[vdW-DF-cx] Pt4Ag (C2/m), (100) surface, 12.2 Å film (remark: doubtful: it includes the strain energy of another functional's geometry): surface energy γ = 2.37 J/m²
[DFT (PBEsol)] YScAl2N4 (R3m), (11-20) surface, 7.8 Å film: ionization potential = 3.59 eV
[DFT (PBEsol)] AlN, Cl_N defect, 1 in 36: ΔE_sub = 7.44 eV
[B3LYP] orthorhombic FeSr2O3 (Immm), neutral Kr_i defect, 30-atom cell: maximum spin magnetic moment on a single atom = 3.454 μ_B